Computed values

- Si(001)-2×1 surface without adsorbates, band of the umbrella of CH3 bonded to Si (one mode per cell) at the reacting site after the step SiH3CH3(g) → SiH2CH3* + H* (at neighbouring atoms of two dimers in one row (bare Si and bare Ge)), 2.4 nm² supercell: rev-vdW-DF2 (remark: not checked against measurements; the product may have lower forms) IR intensity per cell from the dynamic dipole normal to the surface 2.0 km/mol
- HfO2/SiO2 on Si0.5Ge0.5(001) strained to Si, Si atom (bonded to 4 O at 1.60 to 1.65 Å; 2.5 Å into the amorphous SiO2 from the Si0.5Ge0.5/SiO2 interface at the channel's lower face) in a stack: PBEsol ΔSCF on HSE06 geometries (remark: atoms' shifts narrowly missed their lab check; one small model of the interface; the alloy is an ordered stand-in; the frozen core made Si's shifts 12% too large in test molecules; includes this model's interface dipole) EB − ⟨EB⟩ for Si 2p (average taken inside the Si0.5Ge0.5) 2.85 eV, Si 2p core-level shift in the initial-state approximation, referenced to the mean line inside the Si0.5Ge0.5 0.89 eV, screening contribution to the Si 2p binding energy shift relative to the average in the Si0.5Ge0.5 interior 1.96 eV